Calculated properties

r2SCAN gives Ta<sub>5</sub>Ge<sub>3</sub> (tantalum germanide) (space group No. 140) a magnetic moment of 0.00 μB/atom.
r2SCAN gives Ta<sub>36</sub>CdSi<sub>17</sub>C<sub>18</sub> (space group No. 187) a magnetic moment of 0.00 μB/atom.
r2SCAN predicts that Ti<sub>4</sub>GeC<sub>2</sub>O (space group No. 166) has a magnetic moment of 0.00 μB/atom.
PBEsol gives Sc<sub>4</sub>Hf<sub>2</sub>C<sub>5</sub> (scandium hafnium carbide) (space group No. 12) a magnetic moment of 0.00 μB/atom.